Computed values

We ran DFT (r2SCAN) on KMnBe3As3 (space group P4mm, #99) and found that its V/N is 18.4 Å³/atom. When CaGdRu2O6 (space group Pmn2_1, #31) is calculated with DFT (r2SCAN), the V/N is 11.5 Å³/atom. When HoInS3 (space group R32, #155) is calculated with r2SCAN+rVV10, the V/N is 23.4 Å³/atom. We ran DFT (r2SCAN) on Na2CuCoF6 (space group P1) and found that its V/N is 12.0 Å³/atom. We ran DFT (r2SCAN) on Tl2HgF4 (space group P4/mmm) and found that its V/N is 21.6 Å³/atom. When NiGeS (space group Pca2_1, #29) is calculated with r2SCAN+rVV10, the V/N is 14.6 Å³/atom. When CsMnCrSe2 (space group P4_2/mmc, #131) is calculated with DFT (r2SCAN), the V/N is 26.5 Å³/atom. We ran DFT (r2SCAN) on GdTaOs2 (space group Fm-3m) and found that its V/N is 17.7 Å³/atom.